First-principles data

InAl3P2As2 [#156], neutral Al on the In site, 72-atom host supercell by hybrid DFT (HSE06) -> calculated largest eigenvalue gap in the neighborhood of the Fermi level 2.358 eV, calculated gap between the highest occupied and lowest unoccupied levels 2.358 eV
SrCu2GeS4 [#154] by DD-RSH-CAM -> calculated largest eigenvalue gap in the neighborhood of the Fermi level 3.010 eV, calculated gap between the highest occupied and lowest unoccupied levels 3.010 eV [observed: SrCu2GeS4 (trigonal): band gap 2.8 eV]
clausthalite (lead monoselenide), P-on-Pb substitution, substituted fraction x = 1/16 by DFT (PBEsol) -> calculated largest eigenvalue gap in the neighborhood of the Fermi level 0.365 eV, calculated gap between the highest occupied and lowest unoccupied levels 0.000 eV [observed: undoped PbSe (Fm-3m): band gap 0.27 eV (approximate)]
Al6P5Sb [#5], S-on-Sb substitution, substituted fraction x = 1/4 by hybrid DFT (HSE06) -> calculated largest eigenvalue gap in the neighborhood of the Fermi level 1.579 eV, calculated gap between the highest occupied and lowest unoccupied levels 0.000 eV
InGa6As7 [R3], C substituting for As (site 2 of 3), 1 in 14 by hybrid DFT (HSE06) -> calculated largest eigenvalue gap in the neighborhood of the Fermi level 1.197 eV, calculated gap between the highest occupied and lowest unoccupied levels 0.000 eV
Mg3WO6 [#148], S-on-O substitution (site 1 of 2), S doping level: 4.17% by hybrid DFT (HSE06) -> calculated largest eigenvalue gap in the neighborhood of the Fermi level 3.804 eV, calculated gap between the highest occupied and lowest unoccupied levels 3.804 eV
CuHg2GaTe4 [#82] by hybrid DFT (HSE06) -> calculated largest eigenvalue gap in the neighborhood of the Fermi level 0.551 eV, calculated gap between the highest occupied and lowest unoccupied levels 0.551 eV
Ba3W2O9 [R-3c], Se substituting for W, 1 in 4 by DFT (LDA) -> calculated largest eigenvalue gap in the neighborhood of the Fermi level 3.066 eV, calculated gap between the highest occupied and lowest unoccupied levels 3.066 eV
monoclinic lanthanum(III) phosphate, neutral O-site vacancy (site 3 of 4), 24-atom host supercell by r2SCANh -> calculated largest eigenvalue gap in the neighborhood of the Fermi level 4.771 eV, calculated gap between the highest occupied and lowest unoccupied levels 4.771 eV [observed: undoped LaPO4 (P21/c): band gap 8.7 eV]
Sn2GeS2Se4 [#12] by r2SCAN+D3(BJ) -> calculated largest eigenvalue gap in the neighborhood of the Fermi level 0.607 eV, calculated gap between the highest occupied and lowest unoccupied levels 0.607 eV
InAl7PAs7 [#8], neutral As-site vacancy (site 1 of 5), 32-atom host supercell by TASK -> calculated largest eigenvalue gap in the neighborhood of the Fermi level 0.626 eV, calculated gap between the highest occupied and lowest unoccupied levels 0.000 eV
Ga6Al2Se5S3 [#156] by RS-DDH -> calculated largest eigenvalue gap in the neighborhood of the Fermi level 2.007 eV, calculated gap between the highest occupied and lowest unoccupied levels 2.007 eV
Ba6Ni5O15 [#155], Pd-on-Ni substitution (site 2 of 3), substituted fraction x = 1/5 by B3LYP -> calculated largest eigenvalue gap in the neighborhood of the Fermi level 2.631 eV, calculated gap between the highest occupied and lowest unoccupied levels 2.631 eV, total magnetic moment per cell 2 μB, highest spin moment of any atom 1.652 μB
MnGa2O4 (manganese gallium oxide) [#82], Pb-on-Ga substitution (site 2 of 2), substituted fraction x = 1/10 by HISS -> calculated largest eigenvalue gap in the neighborhood of the Fermi level 1.912 eV, calculated gap between the highest occupied and lowest unoccupied levels 1.583 eV, total magnetic moment per cell 24 μB, highest spin moment of any atom 4.297 μB
Ba2MgF6 [#164], O-on-F substitution, substituted fraction x = 1/18 by GW (G0W0@r2SCAN) (remark: doubtful) -> calculated largest eigenvalue gap in the neighborhood of the Fermi level 5.276 eV
La2NiGeO6 [#12] by hybrid DFT (HSE06) (remark: not the ground state) -> calculated largest eigenvalue gap in the neighborhood of the Fermi level 4.373 eV, calculated gap between the highest occupied and lowest unoccupied levels 4.373 eV, highest spin moment of any atom 1.740 μB
Rb3MgH5 [#140], Ga-on-Mg substitution, substituted fraction x = 1/4 by r2SCAN+D4 -> calculated largest eigenvalue gap in the neighborhood of the Fermi level 3.337 eV, calculated gap between the highest occupied and lowest unoccupied levels 0.000 eV
Chevrel-phase Mo3Se4, W-on-Mo substitution, substituted fraction x = 1/12 by hybrid DFT (HSE06) (remark: doubtful: the cell isn't fully relaxed) -> calculated largest eigenvalue gap in the neighborhood of the Fermi level 1.379 eV, calculated gap between the highest occupied and lowest unoccupied levels 0.117 eV [observed: undoped Mo3Se4 (Chevrel phase, R-3): band gap 0 eV (a metal, no gap)]
Hf2Zr2S3Se5 [P1], neutral S vacancy (site 3 of 3), 24-atom cell by HSE06+D3(BJ) (remark: doubtful: the moment doesn't fit the electron count, so bands are partly filled on this k-mesh) -> calculated largest eigenvalue gap in the neighborhood of the Fermi level 0.211 eV, calculated gap between the highest occupied and lowest unoccupied levels 0.000 eV, total magnetic moment per cell 1.5 μB, highest spin moment of any atom 0.323 μB
Pb2ZrTiO6 (lead zirconate titanate 50/50) [#160], In-on-Pb substitution (site 2 of 2), substituted fraction x = 1/8 by DFT (PBEsol) (remark: doubtful) -> calculated largest eigenvalue gap in the neighborhood of the Fermi level 0.888 eV
CaPdO3 [#63] by hybrid DFT (HSE06) -> calculated largest eigenvalue gap in the neighborhood of the Fermi level 2.484 eV, calculated gap between the highest occupied and lowest unoccupied levels 2.484 eV
Rb2TaSCl5 [I4mm] by DFT (PBEsol) -> calculated largest eigenvalue gap in the neighborhood of the Fermi level 2.146 eV, calculated gap between the highest occupied and lowest unoccupied levels 2.146 eV
Cs2NiCl5 [#107], neutral Cl-site vacancy (site 2 of 2), 32-atom host supercell by hybrid DFT (HSE06) (remark: doubtful) -> calculated largest eigenvalue gap in the neighborhood of the Fermi level 1.571 eV
Zn8S3Se2Te3 [Pm], neutral Te vacancy (site 2 of 3), 32-atom cell by DD-r2SCANH -> calculated largest eigenvalue gap in the neighborhood of the Fermi level 2.105 eV, calculated gap between the highest occupied and lowest unoccupied levels 2.105 eV